Computed values

- Ru11Pt [Pmm2], -0.75% uniaxial strain along [100]: r2SCAN unit cell dimension a 2.688 Å, b lattice parameter 12.88 Å, c lattice constant 4.706 Å, density 13.32 g/cm³, mean distance to the closest neighbouring atom 2.625 Å, minimum first-shell distance around Pt 2.688 Å
- tetragonal Hf2ZrBa3O9 [P4/mmm]: r2SCAN (remark: doubtful: it includes the strain energy of another functional's geometry) E_f -3.6 eV atom⁻¹
- orthorhombic TiIrSi2 [Pmn2_1]: PBEsol (remark: doubtful: it includes the strain energy of another functional's geometry) E_f -0.6 eV atom⁻¹
- monoclinic AlGaB2N4 [Cm], ε_biax = -3% in the (100) plane: LDA effective mass of electrons 0.56 m_e